tetragonal Ge2PbSeTe2 (I4/mmm) was studied in DFT (LDA), where its average volume per atom equals 26.1 Å³/atom.